When C_O-Sr_Hf in m-hafnia (charge -1, spin 1/2, on the O site with 3 Hf at a mean 2.08 Å, about C1 symmetry, nucleus: O with 3 Hf at 2.04 to 2.15 Å, 2.71 Å from the atom with the most spin) is calculated with r2SCAN on HSE06 geometries, the net spin on the atom (in its Voronoi cell) is 0.035 electrons.